Q: What does r²SCAN+rVV10 on rescaled r²SCAN geometries give for P trapped at a vacancy of Ti in Ti2N (space group P42/mnm) (P next to 5 Ti and 1 N, host N displaced off the lattice sites, including the vacancy's formation, P taken from PH3 with release of H2, removed Ti referred to the pure element) (remark: not checked against measurements)?
A: The solution energy (without zero-point energy) is 3.01 eV and the solution energy (with zero-point energy from r2SCAN) is 2.83 eV.

Task: estimate the LAK with a full core hole on r²SCAN geometries result for an O atom (of a hydroxyl; neighbours Zn at 1.93 Å (which has 4 O), Zn at 1.97 Å (4 O); H at 0.982 Å; 0.98 Å from the defect) at interstitial H (charge +1; as a hydroxyl; nearest metals Zn at 2.4 Å, Zn at 2.6 Å, Zn at 2.6 Å, Zn at 2.8 Å and Zn at 2.9 Å) in amorphous In-Zn mixed oxide with a molar In-to-Zn ratio of 1:5 (convolved with a 1 eV broadening function, energies calibrated on the observed peak of ZnO) (remark: not checked against measurements; a learned potential made the glass; includes a lasting rearrangement of the glass).
Answer: peak cross-section of the O K-edge absorption (the only peak) 1.21 Mb

Q: What does ωB97M-V//r²SCAN+rVV10 give for the etch step Cl2(g) → Cl (on 1 O and 1 Ti) + Cl (on 1 Ti), with the surface's Ti-O parted (Cl2 breaking its Cl-Cl bond) on bare anatase TiO2(001) (lateral cell area of 1.28 nm²) (remark: not checked against measurements; a higher saddle may lie on the way; a lower path may exist; the saddle covers only a later part of the step; the surface is metastable, as it has a lower form)?
A: The activation barrier (from the start of the path) is 0.13 eV and the transition-state energy (relative to the separated reactants) is -0.46 eV.

Task: estimate the LAK result for F interstitial in a TiN(001)/amorphous Ta2O5/TiN(001) stack containing 5.2 additional O per nm² (2.0 Å from the outermost electrode layer at interface 1, areal density 8.6×10¹³ cm⁻²) (remark: one site in one model; not checked against measurements).
Answer: formation energy at the electrode's Fermi level (against F2 molecules) -2.94 eV

Task: estimate the hybrid DFT (HSE06) result for a carbon–carbon defect pair (CN–CN) in hexagonal BN (at the measured lattice, charge +1, spin 1/2, about C2v symmetry, nucleus: B with 3 N at 1.43 to 1.46 Å, 2.92 Å from the atom with the most spin, mean of 2 alike) (remark: in a test radical the isotropic part was over 25% off the all-electron value).
Answer: isotropic ¹¹B hyperfine coupling a -3.27 MHz and axial ¹¹B hyperfine coupling b (A∥ = a + 2b) -0.65 MHz

Task: estimate the LAK on r²SCAN geometries result for GaN (space group P63mc) doped with 1.2×10²¹ cm⁻³ Hf (2.78% of the Ga sublattice) (periodic neutral impurities, r2SCAN lattice of the undoped host, spin-orbit coupling neglected) (remark: not checked against measurements).
Answer: mean energy of the Hf d level in the conduction band (above the valence band edge) 4.93 eV, bottom of the Hf d level in the conduction band (above the valence band edge) 4.71 eV, top of the Hf d level in the conduction band (above the valence band edge) 5.39 eV, filling of the Hf d level in the conduction band 0.0 % and share on Hf of the Hf d level in the conduction band 49 %

Q: What does PBEsol ΔSCF on HSE06 geometries give for an O atom (bonded to 1 Al at 1.77 Å, 1 Zn at 1.94 Å and 1 In at 2.14 Å; 2.5 Å from the defect's centre; 1.8 Å into the amorphous InGa3Zn2O8 from the interface) at N on O's site with added H (charge 0; 1.0 Å into the amorphous InGa3Zn2O8 from the interface) in a stack of bilayer of a-Al2O3 on top of a-InGa3Zn2O8 (remark: atoms' shifts narrowly missed their lab check; one small model of the interface)?
A: The core-level O 1s binding-energy shift (relative to the same atom without the defect) is 0.03 eV, the initial-state part of the O 1s shift (relative to the same atom without the defect) is 0.07 eV and the final-state (screening) part of the O 1s shift (relative to the same atom without the defect) is -0.04 eV.

Task: estimate the r²SCAN+rVV10 result for the reaction SiH2Cl2 → SiH2Cl* + Cl* (dissociative adsorption) on bare α-Al2O3(0001) (periodic cell with a 1.37 nm² cross section) (remark: not checked against measurements).
Answer: adsorption energy before reaction (negative if bound) -0.95 eV, reaction energy (from the separated reactants to the product) -1.93 eV and reaction energy (from the separated reactants to the product, at the best site found) -2.44 eV

Q: What does RPBE on r²SCAN geometries give for vanadium diffusing interstitially in Si2 Zr1 (space group No. 63) (lattice parameters ordered b > a > c)?
A: The magnetic moment of V (at the transition state) is 0.29 μB.

Q: What does HSE06 on r²SCAN geometries give for an O atom (bonded to 1 In and 2 Ga; 1.69 Å from the defect) at interstitial H (charge +1; as a hydroxyl; nearest metals Ga at 2.3 Å, In at 2.6 Å, In at 2.6 Å, Ga at 2.7 Å and Ga at 2.7 Å) in amorphous In-Ga oxide (In:Ga = 1:2) (remark: such values missed their lab check; a learned potential made the glass)?
A: The quadrupole coupling C_Q of ¹⁷O is 3.98 MHz.

Task: estimate the binary-encounter-Bethe (BEB) theory on G0W0 levels//ωB97X-D3(BJ) result for gaseous B(OMe) (name: methoxoboron) (remark: not checked against measurements).
Answer: electron energy at the peak of the ionization cross section 78 eV

Task: estimate the PW6B95-D3(BJ)//ωB97X-D3(BJ) result for the gas-phase ligand exchange TaH(CH3)2Cl2 + AlH3 → TaH2(CH3)Cl2 + AlH2(CH3) (remark: not checked against measurements).
Answer: transition-state enthalpy at 298 K (relative to the separated reactants, singlet path, step 2 of 2) -45.0 kJ/mol

Task: estimate the B3LYP-D4/C-PCM result for the first transition state in the aqueous cleavage of the Si-C bond of Si(OH)3-CH2Si(OH)3 (a cluster model of SiC or SiCO) by acid hydrolysis with H3O⁺ (3 further explicit waters, etchant at 1 mol/L, dissociative path; at this point: H transfer).
Answer: Si-C distance (bond to the leaving group) 1.923 Å and magnitude of the imaginary frequency 1230 cm-1

Q: What does DD-r²SCAN give for S on O's site in β-Ga2O3 (space group C2/m) (on the O site with 3 Ga neighbours at a mean 1.91 Å, net spin 1 μB at charge +1 and 0 μB at charge 0) (remark: one charge is never the lowest (negative U); the host also self-traps holes; such barriers missed their lab check, and real ones can be far lower)?
A: The classical capture barrier from the configuration-coordinate curves (hole capture at charge 0) is 0.18 eV and the Marcus capture barrier (hole capture at charge 0) is 0.11 eV.

Q: What does ωB97M-V/SMD//B3LYP-D4 with 12 explicit outer waters give for [Bi(NH2OH)2(H2O)6]³⁺ dissolved in water (dodecahedral, singlet, ligand bound by 2 O on N, protonated at amine N ×2; ligand, in any protonation state: hydroxylamine)?
A: The total intrinsic atomic orbital charge on the outer waters is 0.69 e.

Task: estimate the rev-vdW-DF2 result for the reaction Mo(CH2CHCH2)Cp(CO)2* → MoCp(CO)2* + CH2CHCH2* on Mo(110) precovered with 9.1 CO per nm² (1.75 nm² cell) (remark: this method missed its lab check on clean surfaces' barriers; the barrier may be far too high, as the path may not begin at the reactant's lowest pose).
Answer: activation barrier from the adsorbed reactant 1.13 eV